Co2FeAlMn4C8 in C2, #5
functional: DFT-HSE06
calculated band gap E_g: 0.00 eV